| compound | system | theory | remark | average Hf-O back-bond ICOHP before surface modification (bonds that stay intact, surface Hf that receives 1 added Br) [eV] | avg. ICOHP (Hf–O back bonds, intact), after modification, surface Hf bound to 1 added Br [eV] |
|---|---|---|---|---|---|
| hydroxylated monoclinic HfO$_2$($\bar{1}$11), with 2.3 terminal OH and 2.3 bridging OH per nm², after replacing 0.8 OH per nm² by Br | cell area 1.31 nm² | r²SCAN+rVV10 | from a provisional projection | -4.13 | -4.41 |